With DFT-r2SCAN, we obtain for the (100) surface plane of titanium ruthenium silicide TiRuSi [Pnma] (12.1 Å thick film) a work function φ of 4.62 eV. With optB88-vdW, we obtain for the intermetallic Ba₂GaSn₆(110) surface [Fm3̄m] (14.4 Å thick film) a work function φ of 3.53 eV. With DFT (LDA), we obtain for the intermetallic TaTcIrAl(110) surface [F4̄3m] (10.9 Å thick film) a work function φ of 4.89 eV. Calculations on the (100) surface plane of silver copper indium sulfide Ag₂CuInS₄ [I4̄] (11.2 Å thick film) with DFT-PBEsol yield a work function φ of 5.37 eV. With DFT-r2SCAN, we obtain for a (100) slab of intermetallic HfRhPtIn (approx. thickness 8 Å, Tl instead of the outermost In) a work function φ of 4.24 eV. Calculations on the (101̄0) surface plane of vanadium molybdenum antimonide V₃Mo₃Sb₂ [R32] (6.1 Å thick film) with DFT-r2SCAN yield a work function φ of 4.10 eV. Calculations on a (100) slab of IrPTe (~10 Å thick, indexed on the ordered crystal's axes, outermost Te replaced by Se) with DFT-PBEsol yield a work function φ of 5.01 eV. Calculations on the intermetallic La₂Au(001) surface [Pnma] (18.8 Å thick film) with DFT-PBEsol yield a work function φ of 2.65 eV. With DFT-PBEsol, we obtain for a (110) slab of intermetallic MgIr₈ (around 12 Å thick, {100} surface in the parent cubic setting, substitutional Ru on the outermost Ir sites) a work function φ of 5.03 eV. Calculations on the intermetallic Sc₃IrGa₂Al₃(101̄0) surface [P6̄2m] (5.7 Å thick film) with DFT-HSE06 yield a work function φ of 3.43 eV. With DFT-r2SCAN, we obtain for a (110) slab of intermetallic Sr₂MgAu (~8 Å thick, indexed on the ordered crystal's axes, outermost Au replaced by Cu) a work function φ of 2.52 eV. With rev-vdW-DF2, we obtain for a (110) slab of Ti₂CO (approx. thickness 8 Å, Ni instead of the outermost Ti) a work function φ of 5.40 eV. With DFT-PBEsol, we obtain for the intermetallic ZrNiAuAl(112̄0) surface [P3̄m1] (10.6 Å thick film) a work function φ of 4.45 eV. With rMS-RPBEl, we obtain for the B11 TiAg(101) surface (5.4 Å thick film) a work function φ of 3.71 eV. Calculations on the intermetallic Co₂ZnAl₃(110) surface [P4/mmm] (6.1 Å thick film) with DFT-HSE06 yield a work function φ of 4.55 eV. Calculations on the (001) surface plane of tantalum aluminum oxide Ta₂AlO₆ [P4₂/mnm] (4.5 Å thick film) with r²SCAN+SOC (remark: doubtful: a missing or small moment may come from starting with too little spin, or none) yield a work function φ of 4.30 eV.